Calculated properties

compound	space group	method	states at the Fermi level [per eV per atom]
Ni6Zn2CN	P4/mmm	r2SCAN	0.55
Cr3Ni2Rh6	P-1	r2SCAN	1.00